DFT results

r2SCAN+rVV10 predicts that CsCuNpS3 (Cmcm) has an rms atomic displacement of cesium per Cartesian direction at 298 K of 0.131 Å, an rms atomic displacement of copper per Cartesian direction at 298 K of 0.111 Å, an rms atomic displacement of neptunium per Cartesian direction at 298 K of 0.082 Å and an rms atomic displacement of sulfur per Cartesian direction at 298 K of 0.096 Å.
DFT-r2SCAN gives cubic pyrochlore Y<sub>2</sub>Ge<sub>2</sub>O<sub>7</sub> an electronic contribution to the dielectric constant of 4.08, a phonon contribution to the static permittivity of 12.6, a refractive index (RI) of 2.02, a birefringence of 0.000, a reflectivity below the band gap of 0.114 and an electronic dipole polarizability of 14.7 Å³ per formula unit. In experiments on Y2Ge2O7 (P41212), the refractive index is 1.84.
r2SCAN+rVV10 predicts that Hf<sub>2</sub>TeS<sub>6</sub> (C2/m) (remark: without LO-TO splitting) has a highest-frequency Γ mode without LO–TO splitting of 328 1/cm.
r2SCAN+SOC gives mobile holes (h⁺) in CuN<sub>3</sub> (I4<sub>1</sub>/amd) (remark: The undoped crystal's own electrons and holes change the coefficient by 10 μV/K or more up to 10¹⁸ per cm³ at 900 K, and the second set's often at heavier doping and lower temperature too. Those values hang on the gap, and on giving electrons and holes the same relaxation time. r2SCAN usually makes a gap too narrow. HSE06 gives these bands a gap of 2.03 eV) a S (900 K, doping 1e+18 cm⁻³) of 623 uV/K, a S (900 K, doping 1e+19 cm⁻³) of 522 uV/K, a S (900 K, doping 1e+20 cm⁻³) of 330 uV/K and a S (900 K, doping 1e+21 cm⁻³) of 168 uV/K.